DFT results

PET-OMat-S (machine-learned potential) predicts that VFe2S4 (Cm) has a ΔH_mix relative to V3S4 (C2/m) and Fe3S4 (C2/m) of -22.93 meV atom⁻¹.